We ran PBEsol ΔSCF on r2SCAN geometries on zinc at the gallium position (Zn(Ga)) in zinc-blende GaAs in #216 (charge -1, atom: As with 3 Ga at 2.43 Å and 1 Zn at 2.44 Å, 2.4 Å from the defect) (remark: such values missed their lab check; one k-point can split like atoms by about 0.3 eV) and found that its As 3d XPS chemical shift relative to the defect-free host is -0.47 eV.